[r2SCAN + T-matrix and Boltzmann transport] 3C-SiC in F-43m, no. 216, Mg at the C position, charge state 0, optimized geometry with off-center Mg, similar to an interstitial-vacancy complex (remark: this method missed its lab check; may not be converged in the phonon mesh; rough, as it's largely extrapolated to long waves): lattice part of the thermal conductivity at room temperature with 1 × 10²¹ defects per cm³ = 75.2 W/(m K)
[PBEsol (partly with r2SCAN force constants) + T-matrix and Boltzmann transport] AlN, Ni at the Al position, 1×10²⁰ defects per cm³ in the -2 charge state, 1 unpaired spin each, without phonon-carrier scattering, isotropic average (remark: the same calculation in r2SCAN missed its lab check on dopants that give free carriers; leaves out scattering by the defect's spin or reorientation; sensitive to a small gap between the defect's levels): LTC at room temperature with the defect modelled solely by its mass difference ΔM = 201 W/(m K)
[r2SCAN + T-matrix and Boltzmann transport] rhombohedral ZnInGaO4 in R3m, no. 160, Li at the Zn position, ordered approximant, net defect charge -1 e, 1×10²⁶ defects/m³, e-ph scattering omitted (remark: this method missed its lab check on dopants that give free carriers; the defect's scattering is probably a little low; the real, disordered material conducts heat much less well): phonon thermal conductivity parallel to the c-axis at room temperature = 16.2 W/(m K)
[PBEsol (partly with r2SCAN force constants) + T-matrix and Boltzmann transport] c-In2O3, Sc at the In position, indium site of C2 point symmetry, charge q = +2, scattering from mobile carriers omitted, [defect] = 1 × 10²⁶ m⁻³ (remark: the same calculation in r2SCAN missed its lab check on dopants that give free carriers; the defect's scattering is probably a little low): κ_L (300 K, boundary MFP 20 nm) = 3.23 W/(m K), κ_L (300 K, boundary MFP 100 nm) = 5.28 W/(m K), κ_L (300 K, boundary MFP 1000 nm) = 8.88 W/(m K)
[HSE06 (partly with r2SCAN force constants) + T-matrix and Boltzmann transport] zinc-blende GaAs in F-43m, Hf on Ga's site, neutral, 1 unpaired electron, 1e20 defects/cm³ (remark: the same calculation in r2SCAN missed its lab check; leaves out scattering by the defect's spin or reorientation; from a small supercell, whose images affect the defect strongly; the force constants are rough): LTC at room temperature with the defect modelled solely by its mass difference ΔM = 29.0 W/(m K), LTC at room temperature with the defect modelled solely by changes in interatomic force constants = 27.2 W/(m K)
[r2SCAN + T-matrix and Boltzmann transport] ZnO, Pt at the Zn position, q = 0, 2 unpaired spins, Pt displaced off-site, N_d = 1×10²⁰ cm⁻³, averaged over directions (remark: this method missed its lab check; leaves out scattering by the defect's spin or reorientation; rough, as an atom is too loosely held to be harmonic): LTC at room temperature with the defect modelled solely by its mass difference ΔM = 30.7 W/(m K), LTC at room temperature with the defect modelled solely by changes in interatomic force constants = 26.4 W/(m K)
[PBEsol (partly with r2SCAN force constants) + T-matrix and Boltzmann transport] cubic BN in F-43m, no. 216, Cl at the N position, neutral charge state, defect density 1×10²⁰ cm⁻³ (remark: the same calculation in r2SCAN missed its lab check; from a small supercell, whose images affect the defect strongly): κ_L (300 K, boundary MFP 20 nm) = 51.1 W/(m K), κ_L (300 K, boundary MFP 100 nm) = 111 W/(m K), κ_L (300 K, boundary MFP 1000 nm) = 201 W/(m K)
[r2SCAN + T-matrix and Boltzmann transport] cubic C in Fd-3m, no. 227, interstitial Mg atom, q = -2, no scattering by free electrons or holes (remark: this method missed its lab check on dopants that give free carriers; rough, as it's largely extrapolated to long waves): lattice part of the thermal conductivity at room temperature with 1 × 10²¹ defects per cm³ = 156 W/(m K)